Calculated properties

Q: What does r2SCAN+rVV10 give for LaCoB in P4/nmm?
A: The vertical distance between the top and bottom atoms of a layer is 4.78 Å, the layer strain upon isolation from the bulk is -0.5 %, the bulk interlayer spacing is 8.34 Å and the nearest atom-pair distance across the interlayer gap is 4.34 Å.